Simulation summary

We ran DLPNO-CCSD(T)/CBS//B3LYP-D4 plus ωB97M-V/SMD solvation on the reaction H₂O + Sn(OH)₃(OIn(OH)₂(H₂O)) → In(OH)₃(H₂O) + Sn(OH)₄ in aqueous solution (in pure water, 1 M undissociated molecules, continuum solvation only) (remark: checked against only a few measurements) and found that its G(products) − G(reactants) at 25 °C is 2.1 kJ mol⁻¹.

When polar orthorhombic (Pca21) Hf0.5Zr0.5O2 with Yb on 12.5% of the cation sites and compensating vacancies on 3.12% of the O sites (stress-free, one quasi-random Hf14Zr14Yb4O62 cell, single domain, axis 1 the long one and 3 along the polarization as counted from fluorite) is calculated with r²SCAN (remark: not checked against measurements), the elastic constant C44 is 74 GPa, the elastic constant C55 is 59 GPa and the elastic constant C66 is 98 GPa.

We ran r2SCAN+rVV10 on polar Pca2₁ Hf₀.₅Zr₀.₅O₂ containing B on 12.5% of cation sites together with compensating O-site vacancies on 3.12% of O sites (zero external stress, one Hf₁₄Zr₁₄B₄O₆₂ SQS supercell, one domain, index 1 for the long axis and 3 for the polar axis, pointing along P relative to fluorite) (remark: not checked against measurements) and found that its elastic constant C44 is 64 GPa, its elastic constant C55 is 62 GPa and its elastic constant C66 is 71 GPa.

When the reaction H(surface) + 1/2 I2(g) → I(surface) + 1/2 H2(g) on Ge(111), H-capped at every top Ge atom, with I in place of 0.8 H per nm² (cell area 1.25 nm²) is calculated with HSE06//r2SCAN+rVV10 (remark: r2SCAN+rVV10 missed its lab check on metals), the avg. reaction energy, zero to current coverage is -0.90 eV.

When the gas-phase ion-pair formation e⁻ + tBuNH2 → CH3C(CH2)(CH3)NH2⁺ (rearranged) + H⁻ + e⁻ (parent molecule: tert-butylamine) is calculated with r2SCAN-D4//ωB97X-D3(BJ) (remark: not checked against measurements), the Eth (thermochemical, 0 K) is 8.36 eV.

When the reaction Ti(N(CH3)2)3Cp(g) + 1/2 [AlI3]2(g) + 7/2 H2(g) → TiAl(s) + CpH(g) + 3 HN(CH3)2(g) + 3 HI(g) is calculated with optB88-vdW//rev-vdW-DF2 (remark: this method missed its lab check, putting depositions too far uphill), the electronic energy of reaction is 5.20 eV, the ΔG at 200 °C with each gas at 1 bar is 3.65 eV, the ΔG at 300 °C with each gas at 1 bar is 3.28 eV and the ΔG at 400 °C with each gas at 1 bar is 2.93 eV.

When tetragonal P42/nmc ZrO₂ with N occupying 3.12% of anion sites and compensating V_O on 1.56% of O sites (Zr₃₂O₆₁N₂ supercell, cell shape and volume relaxed to zero stress) is calculated with HSE06 on r2SCAN+rVV10 geometries (remark: not checked against measurements), the top of the occupied states relative to that of the polar Pca2_1 phase, anion-aligned is 0.22 eV and the anion-aligned conduction band edge, with the polar Pca21 phase's conduction band edge as zero is 0.54 eV.

We ran r2SCAN+rVV10 on one Li atom on a free-standing trigonal-prismatic (1H) WS₂ monolayer with two adjacent S top-bottom pairs missing (at the transition state for crossing the sheet) (remark: the top is a crossing of two electronic states) and found that its ΔE_def(sheet) is 1.75 eV.